Q: What does r2SCAN+rVV10 give for alpha-mercuric chromate?
A: The shear modulus is 17 GPa and the Young's modulus is 43 GPa.